First-principles data

Ti6CN (space group P-31c), neutral missing Ti atom (VTi), 48 atoms per supercell, pure elements as reference by r²SCAN -> defect formation enthalpy ΔHf 3.87 eV
Na2BeGeSe4 (space group I-4), substitutional Si on the Ge site (SiGe), 1-in-4 replacement by HSE06 -> calculated largest energy gap near the Fermi level 3.002 eV, calculated ε(lowest unoccupied) − ε(highest occupied) 3.002 eV
Pb3Sn2S2Te3 (space group Cm), substitutional Al on the Sn site (AlSn) (next to 3 S and 3 Te), 1-in-6 replacement by PBEsol -> energy of substitution 0.08 eV
Ba2N2F (space group C2/c), (010) surface, 6.2 Å thick film by HSEsol (remark: doubtful: this k-mesh is coarse for a metal) -> vacuum work function 1.52 eV
Fe2Ga2S5 (space group P63/mmc), isolated sheet, 1 layer thick by HSE06 (remark: not the ground state) -> maximum spin magnetic moment on a single atom 3.634 μB
La2Cu2GeSn (space group P-6m2), (11-20) surface, 6.6 Å thick film by LDA -> vacuum work function 3.87 eV
Rb5RhSeO2 (space group P4/mmm), neutral Se vacancy, 36-atom cell, from the pure elements by HSE06 (remark: doubtful: it includes the strain energy of another functional's geometry) -> defect formation enthalpy ΔHf 4.21 eV
ScHfRhCo (space group F-43m) by r²SCAN -> cell volume per atom 16.4 A^3/atom